PBE run on TiZrHf2Si4 [Pm], +1.6% biaxial strain in the (010) plane, other dimensions held finished: theoretical band gap = 0.0 eV
HSE06@PBE run on GaAlF6 [R-3], +1.5% biaxial strain in the (0001) plane finished: theoretical band gap = 8.0 eV